| Crystal | Space group | System | Theory | Remark | Result |
|---|---|---|---|---|---|
| Ca2Rh | #140 | neutral rhodium vacancy, supercell of 24 atoms | N12 | - | DOS within ~0.4 eV of E_F 0.604 states/eV per atom |
| Cu2Sb2Se5 | - | neutral selenium vacancy (next to 2 Cu) in a sheet, supercell of 36 atoms | vdW-DF | - | DOS within ~0.4 eV of E_F 0.491 states/eV per atom |
| LaAuIn | #62 | - | BEEF-vdW | - | DOS within ~0.4 eV of E_F 0.781 states/eV per atom |
| Zr4GaGe7 | #5 | zinc dopant on a gallium site, 1 of 4 replaced | DFT-HSE06 | - | DOS within ~0.4 eV of E_F 0.199 states/eV per atom |
| Cu2SnTe3 | Cm | Se substituting for Te (next to 3 Cu and 1 Sn), 1 in 15 | DFT-PBEsol | - | DOS within ~0.4 eV of E_F 0.239 states/eV per atom |
| Mg2Sc3Ni3 | #193 | gold dopant on a nickel site, 1 of 12 replaced | DFT (LDA) | - | DOS within ~0.4 eV of E_F 0.813 states/eV per atom |
| Pt5Sn | Cmmm | neutral Sn vacancy, 36-atom cell | DFT-r2SCAN | - | DOS within ~0.4 eV of E_F 0.805 states/eV per atom |
| Ru2NiAg | #65 | indium dopant on a silver site, 1 of 9 replaced | MS-PBEl | - | DOS within ~0.4 eV of E_F 1.314 states/eV per atom |
| Mg2PdGa3 | #194 | cadmium dopant on a gallium site, 1 of 18 replaced | r2SCAN+rVV10 | - | DOS within ~0.4 eV of E_F 0.250 states/eV per atom |
| Ag5In2Sn | Pmmm | - | r2SCAN+SOC | - | DOS within ~0.4 eV of E_F 0.317 states/eV per atom |
| β-zirconium monosilicide | #63 | tin dopant on a silicon site, 1 of 12 replaced | r2SCAN-L | - | DOS within ~0.4 eV of E_F 0.364 states/eV per atom |
| RuPt9Pd2 | P4/mmm | Au substituting for Pt (site 1 of 4), 1 in 18 | TM | - | DOS within ~0.4 eV of E_F 1.415 states/eV per atom |
| MgTiPd | #129 | - | DFT-HSE06 | doubtful | DOS within ~0.4 eV of E_F 0.368 states/eV per atom |
| Sc2HfIr9 | P4/mmm | Pt substituting for Ir (site 1 of 4), 1 in 18 | DFT-HSE06 | - | DOS within ~0.4 eV of E_F 0.644 states/eV per atom |
| ordered W0.8Mo0.2C | #187 | oxygen dopant on a carbon site (site 1 of 3), O doping level: 20% | vdW-DF2 | - | DOS within ~0.4 eV of E_F 0.185 states/eV per atom |
| Ba3Ti2InO9 | P-3m1 | neutral Ba vacancy (site 1 of 2), 30-atom cell | DFT-HSE06 | - | DOS within ~0.4 eV of E_F 0.104 states/eV per atom; spin polarization near E_F 84.58 %; total spin moment per cell 2 μB; largest on-site spin moment 0.859 μB |